Simulation summary

Q: What does r2SCAN+rVV10 give for C$_{10}$H$_{18}$O$_{10}$Sr (P$\bar{1}$)?
A: The effective mass of electrons at an angle of 2° to the crystallographic a axis is 6.1 m_e.

Task: estimate the r2SCAN meta-GGA result for NaMg$_2$TcN$_4$ (Pmn2$_1$).
Answer: electron effective mass along a 1.5 m_e, electron mass parallel to the c-axis 1.6 m_e and conduction-band effective mass along b 3.3 m_e

Q: What does r2SCAN+rVV10 give for C$_{16}$H$_{14}$N$_2$S$_3$ (P$\bar{1}$)?
A: The electron effective mass along a direction 25° from [110] is 4.2 m_e, the electron effective mass along a direction 23° from [1$\bar{1}$$\bar{1}$] is 5.9 m_e and the electron effective mass along a direction 11° from [101] is 18 m_e.

Q: What does r2SCAN+U give for CuMn$_2$O$_4$ (Imma)?
A: The electron mass parallel to the c-axis is 0.39 m_e, the electron effective mass along a is 0.43 m_e and the conduction-band effective mass along b is 0.80 m_e.